We ran GFN1-xTB (tight binding) on a two-dimensional (2D) nanosheet of TiSeS (remark: doubtful: the cell and its end members may not have kept one structure) and found that its energy of mixing from TiS2 and TiSe2 as such sheets is -27.26 meV/atom.